Q: What does r²SCAN give for MoNi₁₂Sb₃ (space group P4/mmm)?
A: The magnetic moment at the Mo site is 0.41 Bohr magnetons.